First-principles data

| compound | space group | case | method | remark | result |
|---|---|---|---|---|---|
| PdPbI$_{6}$ | R$\bar{3}$m, no. 166 | - | r2SCAN-L | doubtful: the average over energy may be far from the value at the Fermi level itself, and can even change the other way | mean density of states in a window of roughly ±0.2 eV centred on E$_{F}$ 0.496 states/eV per atom |
| La$_{2}$Sc$_{4}$As$_{2}$S | Cm, no. 8 | - | DFT-HSE06 | - | mean density of states in a window of roughly ±0.2 eV centred on E$_{F}$ 0.588 states/eV per atom |
| BaSrAu$_{3}$ | Amm2, no. 38 | under 6 GPa pressure | DFT-PBEsol | - | mean density of states in a window of roughly ±0.2 eV centred on E$_{F}$ 0.452 states/eV per atom |
| W$_{3}$Co$_{2}$Al$_{3}$ | P$\bar{6}$2m, no. 189 | biaxially strained by -1.2% in the (11$\bar{2}$0) plane | DFT-HSE06 | - | mean density of states in a window of roughly ±0.2 eV centred on E$_{F}$ 0.415 states/eV per atom; energy relative to the unstrained structure 3.801 meV atom⁻¹; half-trace of the in-plane stress tensor (compression negative) -3.544 GPa |
| Sr2SnRuO6 | C2/m | - | LAK | - | mean density of states in a window of roughly ±0.2 eV centred on E$_{F}$ 0.400 states/eV per atom; near-E$_{F}$ spin polarization -100 %; maximum local spin moment 1.439 μB |
| Hf$_{4}$ZrRh | P4/mmm, no. 123 | uniaxial strain ε = -1% along [001] | DFT-r2SCAN | - | mean density of states in a window of roughly ±0.2 eV centred on E$_{F}$ 0.938 states/eV per atom; energy relative to the unstrained structure 0.679 meV atom⁻¹; uniaxial stress σ (positive in tension) -0.742 GPa |
| Cr$_{3}$Mo$_{5}$ | Im$\bar{3}$m, no. 229 | - | r2SCAN+rVV10 | - | mean density of states in a window of roughly ±0.2 eV centred on E$_{F}$ 0.565 states/eV per atom |
| Zr4Mo3 | I4/mmm | - | WC | - | mean density of states in a window of roughly ±0.2 eV centred on E$_{F}$ 1.362 states/eV per atom |